HfTiNiSi$_{2}$ (100) surface (space group I$\bar{4}$m2), thickness t = 5.7 Å | GAM | electron work function 3.9 eV
Mg2Cr2O7 (space group C2/m), (110) surface, 14.8 Å film | r²SCAN | surface energy 0.6 J/m^2
PbSn$_{2}$ZnS$_{4}$ (space group P1), Al-on-Zn substitution, 1 out of 4 | r²SCAN | substitution energy E$_{sub}$ -0.1 eV
CoPTe (space group Pca2$_{1}$) | HSE (remark: doubtful: it includes the strain energy of another functional's geometry) | formation energy per atom -0.3 eV per atom